DFT results

| compound | system | functional | result |
|---|---|---|---|
| α-GaN | complex of F at an interstitial site and Ca incorporated on the Ga sublattice, charge -1, C1 symmetry, local vibrational mode: the 6th highest of 9, in a phonon gap | DFT (r2SCAN) | fraction of the mode's kinetic energy on one N atom 2.27 Å from the defect F atom 0.62; mode kinetic energy fraction on the defect F 0.16; fraction of the mode's kinetic energy on a Ca atom 2.18 Å from the defect's F atom 0.06; fraction of the mode's kinetic energy on one N atom 2.36 Å from the defect F atom 0.03 |
| 2H-WSe2 | complex of O incorporated on the Se sublattice and O incorporated on the Se sublattice, 2H polytype, at the measured lattice, charge 0, D3h symmetry, local vibrational mode: the 3rd highest of 4, shared by the defect's O and O, 2-fold degenerate | DFT (r2SCAN) | proportion of the vibrational mode's kinetic energy carried by the other atom of the defect's O pair 0.47; fraction of the mode's kinetic energy on one of the two O atoms of the defect 0.46; mode KE fraction on one W at 2.07 Å from defect O (max. of 3 values) 0.02; fraction of the mode's kinetic energy on a W atom 2.07 Å from the defect's O atom (2nd largest fraction among 3 such atoms) 0.02; 3rd largest fractional contribution to the mode kinetic energy among the 3 W neighbors 2.07 Å away from the O of the defect 0.02 |